Within r2SCAN molecular dynamics, one impact of a neutral 50 eV Ar atom on fluorinated monoclinic HfO2(-111), with 18.3 F per nm², after adding 6.1 HF per nm² (normal incidence, impact line 1.12 Å from a H atom 2.2 Å below the top and 0.58 Å from an O atom 2.9 Å below the top, slab at 0 K) (remark: the total energy wasn't well conserved; one trajectory, not a mean) is found to have a maximum O recoil energy in the slab of 22.93 eV, a maximum Hf recoil energy in the slab of 4.77 eV, a maximum F recoil energy in the slab of 3.75 eV and a maximum H recoil energy in the slab of 3.01 eV.